compound; space group; functional; remark; formation energy [eV/atom]
BiSbSTe2; Cm, no. 8; rev-vdW-DF2; -; -0.23
K3AgF4; P63/mmc; HSE; -; -2.33
In2Al2AsSb3; P1, no. 1; r²SCAN; -; -0.29
Ag4Cd2SnPbTe8; Amm2, no. 38; GGA-PBEsol; -; -0.13
La6CN2; P-1, no. 2; GGA-PBEsol; -; -0.68
Mg3CdHgSeTe4; P1; PBEsol+D3; -; -0.61
Co7Ge3Si; P3m1, no. 156; r²SCAN; doubtful; -0.04
SnSi3Ge4C8; Fmm2, no. 42; GGA-PBEsol; -; 0.21
K2Ni4Te3Se; Amm2, no. 38; r²SCAN; -; -0.48
intermetallic W3Pd; Pm-3n, no. 223; LAK; -; 0.34
intermetallic Mo2W2Cr9; R3m, no. 160; PET-OMat-S (machine-learned potential); -; 0.09
Fr2NbBr6 (francium niobium bromide); Fm-3m, no. 225; r2SCAN+SOC; -; -1.65